Calculated properties

According to HSE06 on r²SCAN+rVV10 geometries, a rutile TiO2/SnO2 (100) superlattice (5 + 1 cation planes per period, cell relaxed to zero stress, P2/m) (remark: not checked against measurements; the rutile cell can't hold a distortion that may lower it) has a calculated band gap of 3.44 eV.
According to r²SCAN with HSE06 band edges + a polaron self-interaction correction, interstitial Mg in rutile TiO2 (P42/mnm) (remark: a lower state may be missing; the host's gap is unsure) has a transition level above valence band (+2/+1) of 3.25 eV and a transition level below conduction band (+2/+1) of 0.13 eV.
According to HSE06 hybrid DFT, an O vacancy near an interface of the Hf0.5Zr0.5O2/SiO2/Si(001) stack (0.4 Å into the amorphous SiO2 from interface 3, the second interface of SiO2 with Hf0.5Zr0.5O2, at a site bonded to 1 Hf + 1 Si + 1 Zr) (remark: one site in one model) has a net spin moment (charge state 0) of 0.00 μB and a shortest distance across the vacancy, Si-Zr (charge state 0) of 2.93 Å.
At the transition-state theory on r²SCAN+rVV10 level, the reaction O-H* + Mo(MeCp)(CO)2(NO) → O-Mo(CO)2(NO)* + MeCpH (Mo(MeCp)(CO)2(NO) = dicarbonyl(methylcyclopentadienyl)(nitrosyl)molybdenum) at a full inhibitor layer of acetic acid (bound by AcOH + OH* → C2H3O2* + H2O; 5.4 per nm²) on amorphous Al2O3 film surface with an areal OH density of 7.2/nm² (1.11 nm² periodic slab, gas held at 10 Pa) (remark: not checked against measurements; one patch of a glass that a learned potential made; the reference layer relaxed to a lower form; the slab has a lower form; with estimated vibrations) shows a log10 of the prefactor of the reaction from the adsorbed state in s⁻¹ (250 °C) of 11.7 and a log10 of the rate constant of the reaction from the adsorbed state in s⁻¹ (250 °C) of -16.1.
According to transition-state theory on r²SCAN+rVV10, the reaction MoOF5* + H2 → MoHOF4* + HF on amorphous HfO2 (6.7 OH/nm²) after dissociative adsorption of MoF6 to MoF5* and F* (one surface O transferred to Mo in the relaxed product) (1.19 nm² periodic slab, gas held at 10 Pa) (remark: not checked against measurements; a higher saddle may lie on the way; an unconfirmed saddle; one patch of a glass that a learned potential made; the precursor's own reaction is doubtful; with estimated vibrations) has a log10 of the net rate per site in s⁻¹, ignoring competing reactions (150 °C) of -13.6, a log10 of the net rate per site in s⁻¹, ignoring competing reactions (250 °C) of -10.2, a log10 of the net rate per site in s⁻¹, ignoring competing reactions (350 °C) of -7.8 and a log10 of the net rate per site in s⁻¹, ignoring competing reactions (450 °C) of -6.2.
At the DD-RSH-CAM level, Ca on Ga's site in beta-Ga2O3 (C2/m) (on the 4i site with 6 O neighbours at a mean 2.00 Å) (remark: a lower state may be missing; a further charge may be stable; this method missed its lab check) shows a lowest stable charge of -1 e.
According to r2SCAN meta-GGA, a pair made of Mg at the Si position and C at the Si position (Mg_Si–C_Si) in quartz (silica) (P3221) (charge -2, C1 symmetry, local vibrational mode: the 2nd highest of 4, mostly of atoms other than the defect's C, in a phonon gap) has a share of the mode's kinetic energy (on an O 1.46 Å from the defect's C) of 0.33, a share of the mode's kinetic energy (on a nearby Si, the highest in share of 3 such) of 0.18, a share of the mode's kinetic energy (on an O 1.45 Å from the defect's C) of 0.15, a share of the mode's kinetic energy (on the defect's C) of 0.09, a share of the mode's kinetic energy (on an O 1.44 Å from the defect's C) of 0.08 and a share of the mode's kinetic energy (on a nearby Si, the 2nd highest in share of 3 such) of 0.05.
At the r2SCAN meta-GGA level, an In atom (bonded to 6 O; 3.26 Å from the defect) at interstitial H (charge -1; as H on metal; nearest metals Ga at 1.8 Å, In at 1.8 Å, Zn at 2.9 Å, In at 3.0 Å and In at 3.3 Å) in amorphous In-Ga-Zn oxide (In:Ga:Zn = 3:1:2) (remark: such values missed their lab check, which had only other elements; a learned potential made the glass; usually not the lowest form at this charge; the sign means little, as η is near 1) shows a quadrupole coupling C_Q of ¹¹⁵In of 336 MHz and a field-gradient asymmetry η of 0.94.
At the B3LYP-D4/C-PCM with no outer waters level, the aqueous species FeCl2(OH)(H2O)⁻ (distorted tetrahedral, quintet) shows a O-H bond length of the most positive H of 0.971 Å, a zero-point energy of 98.3 kJ/mol and a coordination number of Fe of 4.
According to r²SCAN+rVV10//rev-vdW-DF2, CH3N(C)CH2C adsorbed on Al/Co-terminated CoAl(110) (remark: the same calculation in rev-vdW-DF2 missed its lab check; the energy of spin polarization is rev-vdW-DF2's; the slab's lower magnetic state isn't used) has a formation energy (against CH4(g), NH3(g) and H2(g)) of 4.23 eV.
According to ωB97M(2)//PBE0-D3(BJ), the gas-phase reaction InMe2(dmp) + H2O → InMe(OH)(dmp) + CH4 (dmp: 3-dimethylaminopropyl) (remark: not checked against measurements; the barrier from the reactants' complex may be much higher) has an activation enthalpy at 298 K (one step, from separated reactants) of 68.6 kJ/mol.
At the r²SCAN on r²SCAN+rVV10 geometries level, a C atom (bonded to H, O and C, and to Mo of the surface) of intact adsorbed benzaldehyde on Mo(110), with half a layer of O in threefold hollows (2×1) (coverage 0.89 per nm²) shows a Bader charge of C (ground state) of 0.25 e, a Bader charge of C (with the core hole, counting its charge) of -0.64 e and an adsorbate's gain of Bader electrons with the core hole (which overstates the charge transfer) of 0.76.
According to r²SCAN+rVV10, Ag_Se point defect in suspended monolayer 2H-WSe2 (remark: not checked against measurements) has a formation energy when neutral (from fcc Ag and solid Se) of 3.61 eV.
At the r²SCAN+rVV10 level, (La, Ta) co-doped monoclinic ZrO2 (P21/c) with 6.25% La and 6.25% Ta on the cation sites (coherent with the (001) plane of the polar phase at -2% biaxial strain, in its own most stable orientation, one SQS supercell (Zr28La2Ta2O64)) shows an effective coordination number of La of 6.6, a mean bond length of La of 2.334 Å, an effective coordination number of Zr of 6.6, a mean bond length of Zr of 2.126 Å, an effective coordination number of Ta of 6.4 and a mean bond length of Ta of 2.029 Å.
According to r²SCAN on r²SCAN+rVV10 geometries, the reaction Si-C + HCl → Si-Cl + H-C of one molecule with one Si-C bond in amorphous SiCN:H dielectric whose H atomic fraction is 39% (represented by Si36N22C28H54) (for one representative 1.87 Å Si–C bond, attacked Si coordinated by 1 N and 3 C, leaving C by 2 H and 2 Si, at 105°, 113° and 117° to the breaking bond) (remark: the same calculation in r2SCAN+rVV10 missed its lab check on reaction energies; the glass is a bond-switching model) has a reaction energy (from the free gas and the empty glass, negative if favourable) of 0.20 eV.
At the r²SCAN with HSE06 band edges + a polaron self-interaction correction level, Cl on O's site in B-Nb2O5 (C2/c) (on the 8f site with 2 Nb neighbours at a mean 1.94 Å) (remark: such peaks were too low in GaN; this method missed its lab check on levels) shows an emission peak if radiative (hole capture at charge 0) of 2.93 eV.
At the rev-vdW-DF2 level, the reaction CH2CHOH* → CH2COH* + H* on Rh(111) (remark: this method missed its lab check) shows an activation barrier from the adsorbed reactant of 0.42 eV and an energy of the transition state relative to the gas-phase reactant of -0.91 eV.
At the HSE06 on r²SCAN geometries level, N-site P at an a+c mixed threading dislocation (TMD) in GaN (gallium nitride) (P63mc) (Burgers vector b = 1/3⟨11-23⟩, ξ ∥ [0001], glide plane (1-100), most stable core structure found, defect spacing of 10.4 Å along the dislocation line) (remark: the same calculation in r2SCAN missed its lab check in Si; the core shifts or is rebuilt, so it depends on the defects' spacing; may not be converged with the cell's size) shows a binding energy to the dislocation (positive if they attract, charge 0) of 3.17 eV.
According to RPBE//r²SCAN+rVV10, the reaction BH3(g) → BH2* + H* (dissociative adsorption; BH2 goes to the Si atom and H to the Ge atom) at the two atoms of one dimer (bare Si and bare Ge) on clean Si0.5Ge0.5(001)-2×1, strained to the lattice of Si (−2.0%) (2.36 nm² cell) (remark: r2SCAN+rVV10 missed its lab check on barriers; one random arrangement of the alloy) has an activation barrier (from the adsorbed state) of 0.12 eV, a transition-state energy (relative to the separated reactants) of -1.11 eV and a reverse barrier of 0.09 eV.
According to HSE06 hybrid DFT, C at the O position (C_O) in cubic yttrium oxide (atoms exchanged with reservoirs of the pure elements) (remark: not checked against measurements) has a formation energy with Fermi level at valence band top (charge -2) of 16.85 eV.
At the PW6B95-D3(BJ)//ωB97X-D3(BJ) level, the gas-phase protolysis CoCp2 + HCOOH → Co(HCOO)Cp + CpH (remark: the same calculation in ωB97M-V missed its lab check on activation energies; part of the path wasn't followed, so the barrier may be higher) shows an activation enthalpy at 298 K (from separated reactants, doublet path) of 86.9 kJ/mol.
According to HISS, interstitial O in amorphous Ga-Zn oxide (Ga:Zn = 2:1) (at a site where it rests at charge 0 as a peroxide ion, with O bonded to Ga at 1.92 Å, Zn at 1.96 Å, and O bonded to Ga at 1.87 Å) (remark: a learned potential made the glass; not checked against measurements, and a related check on crystals missed; one site in one model) has a transition level below conduction band (0/-2) of 2.29 eV and a transition level above valence band (0/-2) of 1.41 eV.
At the r²SCAN with HSE06 band edges level, W on In's site in bixbyite In2O3 (Ia-3) (on the 24d site with 6 O neighbours at a mean 2.19 Å) (remark: a lower state may be missing; a further charge may be stable) shows a highest stable charge of 3 e and a lowest stable charge of 1 e.
At the transition-state theory on rev-vdW-DF2//r²SCAN+rVV10 level, the reaction HfCp(NMe2)3 → C11H22HfN3* + H* (by C-H scission; HfCp(NMe2)3 = (cyclopentadienyl)tris(dimethylamido)hafnium) at a full inhibitor layer of 3-hexyne (bound by hexyne → C6H9* + ½ H2; 3.4 per nm²), less one molecule per cell, on clean tungsten (110) surface (1.48 nm² periodic slab, gas held at 10 Pa) (remark: not checked against measurements; assumes that the H is carried off; with estimated vibrations) shows a log10 of the net rate per site in s⁻¹, ignoring competing reactions (150 °C) of -6.9, a log10 of the net rate per site in s⁻¹, ignoring competing reactions (250 °C) of -6.9 and a log10 of the net rate per site in s⁻¹, ignoring competing reactions (350 °C) of -6.9.